DFT results

ωB97M-V//r²SCAN+rVV10 run on a-SiO₂ surface terminated by 4.1 Si-CH₃ nm⁻², reaction SiMe3(NMe2) → SiMe3* + NMe2* (opening one of the surface's Si-O bonds; SiMe3(NMe2) = (dimethylamino)trimethylsilane), 1.45 nm² supercell (remark: not checked against measurements; may include the release of crowding strain; one patch of a glass that a learned potential made; the slab may have a lower form) finished: reaction energy from the separated reactants to the adsorbed products = 0.69 eV
rev-vdW-DF2 run on splitting of Al(CH₃)₂Cl* into co-products Al(CH₃)Cl* and CH₃* on the (111) face of nickel (remark: this method puts whole depositions too far uphill; a bond is so stretched that an adsorbate may be little more than its pieces; a pose with a barely broken bond is lower) finished: surface reaction energy ΔE, each adsorbate in its own cell = -0.46 eV
rev-vdW-DF2//r²SCAN+rVV10 run on Si(100)-2×1:H, with a single H on every dimer atom, reaction Si-H* + Hacac → Si-acac* + H2 (Hacac = acetylacetone (enol)), 1.18 nm² supercell (remark: not checked against measurements) finished: reaction energy from the separated reactants to the adsorbed products = -0.49 eV, ΔE_rxn (separated reactants → separated products) = -0.42 eV, gaseous product desorption energy = 0.08 eV
r²SCAN+rVV10//rev-vdW-DF2 run on adsorbed NH₃ + adsorbed Br → adsorbed NH₂ + adsorbed HBr on Al-terminated Al₃Ti(110) (remark: not checked against measurements) finished: surface reaction energy ΔE, each adsorbate in its own cell = 1.11 eV
rev-vdW-DF2 run on reaction Co(iPr-amd)* + H* → Co* + HiPr-amd* on Al/Co-terminated CoAl(110), HiPr-amd: N,N'-diisopropylacetamidine, iPr-amd: N,N'-diisopropylacetamidinate (remark: this method puts whole depositions too far uphill; the program warned about an electronic state) finished: surface reaction energy ΔE, each adsorbate in its own cell = 0.64 eV
r²SCAN+rVV10//rev-vdW-DF2 run on conversion of adsorbed Ru(acac)2 and adsorbed O to adsorbed Ru(CH₃C(O)CHC(CH₂)O)(acac) and adsorbed OH on Ru(101̄5), acac: acetylacetonate (remark: this method puts whole depositions too far uphill) finished: surface reaction energy ΔE, each adsorbate in its own cell = -0.41 eV
optB88-vdW//rev-vdW-DF2 run on cleavage of the Al–CH₃CH(CH₂)CH₃ bond in adsorbed Al(CH₃CH(CH₂)CH₃)Cl₂, yielding AlCl₂* + CH₃CH(CH₂)CH₃*, on Al/Ni-terminated NiAl(110) (remark: this method puts whole depositions too far uphill) finished: surface reaction energy ΔE, each adsorbate in its own cell = 0.64 eV
optB88-vdW//rev-vdW-DF2 run on CHCHCHCHCH* dissociation to CHCHCHCHC* + H* at the (111) surface of rhodium (remark: not checked against measurements) finished: surface reaction energy ΔE, each adsorbate in its own cell = -0.20 eV
r²SCAN+rVV10 run on 2×1-reconstructed clean Si(001), reaction BH3(g) → BH2* + H* (dissociative adsorption; BH2 goes to the As atom and H to the Si atom) at the two atoms of one dimer (bare Si and bare As), 2.36 nm² surface cell (remark: not checked against measurements; other bonds change too) finished: energy of reaction, from isolated reactants to product = -1.67 eV
optB88-vdW//rev-vdW-DF2 run on reaction COH* → OH* + C* on Mo/Si-terminated tetragonal MoSi2(110) (remark: not checked against measurements) finished: surface reaction energy ΔE, each adsorbate in its own cell = -0.80 eV
r²SCAN+rVV10//rev-vdW-DF2 run on TiI₃* → TiI₂* + I* on Si-terminated TiSi(210) (b < c < a) (remark: this method puts whole depositions too far uphill) finished: surface reaction energy ΔE, each adsorbate in its own cell = 0.63 eV
rev-vdW-DF2//r²SCAN+rVV10 run on bare TiN(100), reaction HfCp(OMe)3 → C8H13HfO3* + H* (by C-H scission, with the H going to the surface's N; HfCp(OMe)3 = (cyclopentadienyl)trimethoxohafnium), 1.16 nm² cell (remark: not checked against measurements) finished: reaction energy from the separated reactants to the adsorbed products = -1.74 eV
rev-vdW-DF2 run on AlBr₃* → AlBr₂* + Br* on Al/Sc-terminated Al₃Sc(111) (remark: this method puts whole depositions too far uphill) finished: surface reaction energy ΔE, each adsorbate in its own cell = -0.21 eV
r²SCAN+rVV10 run on a-HfO₂ with an OH site density of 6.7 sites/nm², reaction O-H* + Hf(NMe2)4 → O-Hf(NMe2)3* + HNMe2 (Hf(NMe2)4 = tetrakis(dimethylamido)hafnium) at a full inhibitor layer of pyrrole (bound by pyrrole + OH* → C4H4N* + H2O; 3.3 per nm²), less one molecule per cell,, 1.19 nm² supercell (remark: not checked against measurements; one patch of a glass that a learned potential made) finished: reaction energy from the separated reactants to the adsorbed products = -2.44 eV, ΔE_rxn (separated reactants → separated products) = -0.99 eV
r²SCAN+rVV10 run on AlN(0001) with three NH₂ and one NH₃ per four surface Al atoms, reaction RuCpEt(CO)2 → Ru(C5H5)Et(CO)* + CO (RuCpEt(CO)2 = dicarbonyl(cyclopentadienyl)(ethyl)ruthenium), 1.00 nm² supercell (remark: not checked against measurements; the polar slab has an unscreened field) finished: reaction energy from the separated reactants to the adsorbed products = 1.09 eV, ΔE_rxn (separated reactants → separated products) = 1.28 eV, gaseous product desorption energy = 0.19 eV
optB88-vdW//r²SCAN+rVV10 run on clean Mo(110) surface, reaction [S]* + Mo(CO)6 → [S]Mo(CO)5* + CO at a full inhibitor layer of hexanethiol (bound by HexSH → C6H13* + S* + ½ H2; 2.6 per nm²), 1.54 nm² supercell (remark: not checked against measurements) finished: reaction energy from the separated reactants to the adsorbed products = 0.12 eV
r²SCAN+rVV10//rev-vdW-DF2 run on Al(CH₃)₂Cl₂* → Al(CH₃)₂Cl* + Cl* on Al/Ir-terminated IrAl(110) (remark: this method puts whole depositions too far uphill) finished: surface reaction energy ΔE, each adsorbate in its own cell = -0.51 eV
rev-vdW-DF2//r²SCAN+rVV10 run on a-Al₂O₃ with an OH site density of 7.2 sites/nm², reaction O-H* + Mo(NtBu)2(NMe2)2 → O-Mo(NtBu)2(NMe2)* + HNMe2 (Mo(NtBu)2(NMe2)2 = bis(tert-butylimido)bis(dimethylamido)molybdenum), 2.22 nm² supercell (remark: not checked against measurements; one patch of a glass that a learned potential made; the path is probably at a poor site; the slab has a lower form) finished: reaction energy from the separated reactants to the adsorbed products = -1.13 eV, ΔE_rxn (separated reactants → separated products) = -0.03 eV, gaseous product desorption energy = 1.09 eV
HSE06-D3(BJ)//r²SCAN+rVV10 run on (2×1)-reconstructed Ge(100) carrying one Cl on every dimer atom, etch step (*Ge)2(*GeCl)GeCl → the surface without it + GeCl2(g) (GeCl2 leaving, with its neighbour's Cl), 1.28 nm² surface cell (remark: r2SCAN+rVV10 missed its lab check on desorption; for the first to leave a perfect terrace) finished: energy of reaction with the products at infinite separation = 3.90 eV
rev-vdW-DF2 on r²SCAN+rVV10 geometries run on amorphous Al2SiO5, reaction Si-O + HF → Si-F + H-O of one molecule with one Si-O bond, at one 1.63 Å bond picked as typical, with the attacked Si bonded to 4 O, and the leaving O to 2 Si at an angle of 170° to the bond (remark: the same calculation in r2SCAN+rVV10 missed its lab check on reaction energies; a learned potential made the glass; other bonds change too; the search is unsure in glasses with a metal) finished: ΔE_rxn (vs. free molecule + empty glass, negative = favourable) = 0.02 eV
r²SCAN+rVV10 run on clean C54-TiSi₂(001) surface, reaction Hf(OiPr)4 → Hf(OiPr)3* + OiPr* (with further changes of bonds; Hf(OiPr)4 = tetraisopropoxohafnium), 1.57 nm² supercell (remark: not checked against measurements; other bonds change too; the slab has a lower form) finished: reaction energy from the separated reactants to the adsorbed products = -3.87 eV
optB88-vdW//r²SCAN+rVV10 run on bare W(110), reaction C2H5S* → C2H4 + SH* at a full inhibitor layer of ethanethiol (bound by EtSH → C2H5S* + ½ H2; 6.1 per nm²), 1.48 nm² cell (remark: r2SCAN+rVV10 missed its lab check on layers' densities and losses) finished: E_rxn, separated final state = 1.32 eV
optB88-vdW//rev-vdW-DF2 run on SiHCH₃* → CH₃* + SiH* on Si-terminated CoSi₂(111) (remark: not checked against measurements) finished: surface reaction energy ΔE, each adsorbate in its own cell = 0.20 eV
optB88-vdW//rev-vdW-DF2 run on reaction AlH(Me-amd)* → Al(Me-amd)* + H* on Al-terminated θ-CuAl2(001), Me-amd: N,N'-dimethylacetamidinate (remark: this method puts whole depositions too far uphill) finished: surface reaction energy ΔE, each adsorbate in its own cell = 0.33 eV
RPBE//rev-vdW-DF2 run on the reaction Mo(NH2)Br2* → Mo(NH)Br2* + H* on Mo/N-terminated β-Mo2N(001) (remark: this method puts whole depositions too far uphill) finished: surface reaction energy ΔE, each adsorbate in its own cell = -0.01 eV
optB88-vdW//rev-vdW-DF2 run on reaction SiClF₃(a) → SiF₃(a) + Cl(a) on δ-Ni₂Si(100), Ni termination, b < a < c axis convention (remark: not checked against measurements) finished: surface reaction energy ΔE, each adsorbate in its own cell = -0.87 eV
r²SCAN+rVV10 run on (0001) surface of wurtzite CoO bearing 5.7 bridging OH groups per square nanometre, representing cobalt native oxide, reaction Ru(tmm)(CO)3 → Ru(tmm)(CO)2* + CO (Ru(tmm)(CO)3 = tricarbonyl(trimethylenemethane)ruthenium) at a full inhibitor layer of acetylacetone (enol) (bound by Hacac + OH* → C5H7O2* + H2O; 2.8 per nm²), 1.40 nm² supercell (remark: not checked against measurements) finished: reaction energy from the separated reactants to the adsorbed products = 1.48 eV, ΔE_rxn (separated reactants → separated products) = 1.62 eV
rev-vdW-DF2 run on the reaction Zr(N(CH3)2)4* + H* → Zr(N(CH3)2)3* + HN(CH3)2* on Si-terminated ZrSi2(021) (axes c < a < b) (remark: this method puts whole depositions too far uphill) finished: surface reaction energy ΔE, each adsorbate in its own cell = -0.09 eV
r²SCAN on r²SCAN+rVV10 geometries run on hydrogenated amorphous silicon carbonitride (SiCN:H) with 39% H (modelled as Si36N22C28H54), reaction Si-H + H2 → Si-H + H2 of one molecule with one Si-H bond, at one 1.5 Å bond picked as typical, with the attacked Si bonded to 1 H, 1 N and 2 C, and the leaving H to 1 Si (remark: the same calculation in r2SCAN+rVV10 missed its lab check on reaction energies; the glass is a bond-switching model; an exchange, so it measures only a rearrangement of the glass) finished: ΔE_rxn (vs. free molecule + empty glass, by-product removed to the gas phase, negative = favourable) = 0.00 eV
r²SCAN+rVV10 run on amorphous MoO3 with 4.1 OH per nm² (a model of molybdenum's native oxide), reaction hexyne → C6H10* (in which its C bonds to the surface's O; hexyne = 3-hexyne), 1.46 nm² cell (remark: not checked against measurements; one patch of a glass that a learned potential made; the path was followed in a higher electronic state) finished: reaction energy from the separated reactants to the adsorbed products = -1.91 eV
r²SCAN+rVV10//rev-vdW-DF2 run on C₂H₅* → CH₃CH* + H* on Ni/Si-terminated NiSi(111) (remark: not checked against measurements) finished: surface reaction energy ΔE, each adsorbate in its own cell = 0.03 eV
optB88-vdW//r²SCAN+rVV10 run on beta-Si₃N₄ (0001) with 6.0 OH and 6.0 NH groups per nm², reaction O-H* + HfCpCl3 → O-Hf(C5H5)Cl2* + HCl (HfCpCl3 = trichloro(cyclopentadienyl)hafnium), 1.50 nm² supercell (remark: not checked against measurements; the slab has a lower form) finished: ΔE_rxn (separated reactants → separated products) = -0.38 eV